Computed values

Calculations on tetragonal TlInSe2 (I4/mcm) with PBE yield a formation energy from the elements of -0.5 eV/atom.